Calculated properties

Formula & System & Functional & Remark & Result \\
\hline
the first transition state in the aqueous cleavage of the Ge-Ge bond of GeH(GeH3)2-GeH3 (a cluster model of germanium) by F⁻ & 3 further explicit waters, etchant at 1 mol/L, direct path with no adduct; at this point: Ge-F forms and Ge-Ge breaks & ωB97M-V/SMD//B3LYP-D4 & - & WBI(Ge–Ge_leaving) 0.06; intrinsic atomic orbital partial charge on the central germanium atom 0.58 e; leaving-germanium IAO charge -0.39 e; Wiberg bond index of the forming Ge–F bond 0.53 \\
the transition state in the aqueous oxidation of the Ge-Ge bond of Ge(GeH3)3-GeH3 (a cluster model of germanium) by peracetic acid & 3 further explicit waters, etchant at 1 mol/L, one-step oxidation; at this point: 2 Ge-O bonds form, Ge-Ge breaks and O-O breaks & ωB97M-V/SMD//B3LYP-D4 & probably too high, as this functional overestimates saddles with a long O-O bond & WBI(Ge–Ge_leaving) 0.73; intrinsic atomic orbital partial charge on the central germanium atom -0.05 e; leaving-germanium IAO charge 0.39 e; Wiberg bond index of the forming Ge–O bond 0.18 \\
the first transition state in the aqueous cleavage of the Ge-Ge bond of GeH2(GeH3)-GeH3 (a cluster model of germanium) by OH⁻ & 3 further explicit waters, etchant at 1 mol/L, direct path with no adduct; at this point: Ge-O forms, Ge-Ge breaks and H transfer & ωB97M-V/SMD//B3LYP-D4 & the vibrations don't confirm a saddle & WBI(Ge–Ge_leaving) 0.30; intrinsic atomic orbital partial charge on the central germanium atom 0.57 e; leaving-germanium IAO charge -0.30 e; Wiberg bond index of the forming Ge–O bond 0.55 \\
first transition state in the aqueous oxidation of the Ge-Ge bond of GeH(SiH3)2-GeH3 (a cluster model of SiGe) by HO2⁻ & 3 further explicit waters, etchant at 1 mol/L, multistep oxidation; at this point: Ge-O forms and Ge-Ge breaks & ωB97M-V/SMD//B3LYP-D4 & - & WBI(Ge–Ge_leaving) 0.06; intrinsic atomic orbital partial charge on the central germanium atom -0.54 e; leaving-germanium IAO charge 0.79 e \\
first intermediate in the aqueous cleavage of the Ge-Ge bond of Ge(GeH3)(OH)2-GeH3 (a cluster model of germanium) by HF with H3O⁺ & 3 further explicit waters, etchant at 1 mol/L, its parts already together, associative path; at this point: adduct & ωB97M-V/SMD//B3LYP-D4 & - & WBI(Ge–Ge_leaving) 0.93; intrinsic atomic orbital partial charge on the central germanium atom 0.90 e; leaving-germanium IAO charge 0.32 e; Wiberg bond order (WBO) of the new germanium–fluorine bond 0.57 \\
first transition state in the aqueous cleavage of the Ge-Ge bond of Ge(GeH3)(SiH3)(OH)-GeH3 (a cluster model of SiGe) by F⁻ & 3 further explicit waters, etchant at 1 mol/L, direct path with no adduct; at this point: Ge-F forms and Ge-Ge breaks & ωB97M-V/SMD//B3LYP-D4 & the vibrations don't confirm a saddle & WBI(Ge–Ge_leaving) 0.24; intrinsic atomic orbital partial charge on the central germanium atom 0.84 e; leaving-germanium IAO charge -0.29 e; Wiberg bond index of the forming Ge–F bond 0.52 \\
the transition state in the aqueous cleavage of the Ge-Ge bond of GeH2(GeH3)-GeH3 (a cluster model of germanium) by two HF & 3 further explicit waters, etchant at 1 mol/L, its parts already together, direct path with no adduct; at this point: Ge-F forms, Ge-Ge breaks and 5 H transfers & ωB97M-V/SMD//B3LYP-D4 & - & WBI(Ge–Ge_leaving) 0.10; intrinsic atomic orbital partial charge on the central germanium atom 0.69 e; leaving-germanium IAO charge -0.22 e; Wiberg bond index of the forming Ge–F bond 0.52 \\
second transition state in the aqueous oxidation of the Ge-Ge bond of Ge(GeH3)2F-GeH3 (a cluster model of germanium) by HO2⁻ & 3 further explicit waters, etchant at 1 mol/L, multistep oxidation; at this point: Ge-O forms, Ge-Ge breaks and O-O breaks & ωB97M-V/SMD//B3LYP-D4 & - & WBI(Ge–Ge_leaving) 0.62; intrinsic atomic orbital partial charge on the central germanium atom 0.69 e; leaving-germanium IAO charge 0.17 e \\
second intermediate in the aqueous cleavage of the Ge-Ge bond of GeF3-GeH3 (a cluster model of germanium) by HF2⁻ & 3 further explicit waters, etchant at 1 mol/L, associative path; at this point: adduct & ωB97M-V/SMD//B3LYP-D4 & - & WBI(Ge–Ge_leaving) 0.87; intrinsic atomic orbital partial charge on the central germanium atom 1.51 e; leaving-germanium IAO charge 0.19 e \\
the transition state in the aqueous oxidation of the Ge-Ge bond of Ge(GeH3)(OH)2-GeH3 (a cluster model of germanium) by Cl2 & 3 further explicit waters, etchant at 1 mol/L, one-step oxidation; at this point: 2 Ge-Cl bonds form, Ge-Ge breaks and Cl-Cl breaks & ωB97M-V/SMD//B3LYP-D4 & - & WBI(Ge–Ge_leaving) 0.67; intrinsic atomic orbital partial charge on the central germanium atom 0.95 e; leaving-germanium IAO charge 0.27 e; Wiberg bond index of the forming Ge–Cl bond 0.18 \\
transition state in the aqueous cleavage of the Ge-Ge bond of GeH(GeH3)(SiH3)-GeH3 (a cluster model of SiGe) by HF & 3 further explicit waters, etchant at 1 mol/L, direct path with no adduct; at this point: Ge-F forms, Ge-Ge breaks and 4 H transfers & ωB97M-V/SMD//B3LYP-D4 & - & WBI(Ge–Ge_leaving) 0.07; intrinsic atomic orbital partial charge on the central germanium atom 0.52 e; leaving-germanium IAO charge -0.25 e; Wiberg bond index of the forming Ge–F bond 0.52 \\
first transition state in the aqueous cleavage of the Ge-Ge bond of GeH(GeH3)(SiH3)-GeH3 (a cluster model of SiGe) by water & 3 further explicit waters, in pure water, direct path with no adduct; at this point: 2 Ge-O bonds form and Ge-Ge breaks & ωB97M-V/SMD//B3LYP-D4 & - & WBI(Ge–Ge_leaving) 0.04; intrinsic atomic orbital partial charge on the central germanium atom 0.46 e; leaving-germanium IAO charge -0.39 e \\
the transition state in the aqueous oxidation of the Ge-Ge bond of Ge(GeH3)(SiH3)(OH)-GeH3 (a cluster model of SiGe) by HO2⁻ & 3 further explicit waters, etchant at 1 mol/L, one-step oxidation; at this point: 2 Ge-O bonds form, Ge-Ge breaks, O-O breaks and H transfer & ωB97M-V/SMD//B3LYP-D4 & - & WBI(Ge–Ge_leaving) 0.61; intrinsic atomic orbital partial charge on the central germanium atom 0.61 e; leaving-germanium IAO charge 0.15 e; Wiberg bond index of the forming Ge–O bond 0.57 \\